We ran RPA, on RPBE's structures on the (110) surface of NiIrGe2 (Pmc21) (sites: 1) and found that its adsorption energy of H in the RPA is -0.30 eV.
We ran RPA, on RPBE's structures on the (101) face of tetragonal Pt2Si (sites: 2) and found that its adsorption energy of H in the RPA is 0.08 eV, its adsorption energy of CO in the RPA is -1.00 eV and its adsorption energy of H less that of CO in the RPA is 1.07 eV.
When the (111) face of CaPdIn2 (Cmcm) (sites: 1) is calculated with RPA, on RPBE's structures, the adsorption energy of H in the RPA is 0.02 eV.
We ran RPA, on RPBE's structures on the (001) face of ScPt2 (I41/amd) and found that its adsorption energy of H in the RPA is -0.75 eV, its adsorption energy of CO in the RPA is -1.73 eV and its adsorption energy of H less that of CO in the RPA is 0.98 eV.
We ran RPA, on RPBE's structures on the (0001) face of ZrCu2As2 (P-3m1) (sites: 1) and found that its adsorption energy of H in the RPA is 0.55 eV, its adsorption energy of CO in the RPA is -0.27 eV and its adsorption energy of H less that of CO in the RPA is 0.82 eV.
When the (11-22) face of YPtAs (P-6m2) (sites: 1) is calculated with RPA, on RPBE's structures, the adsorption energy of H in the RPA is -0.51 eV.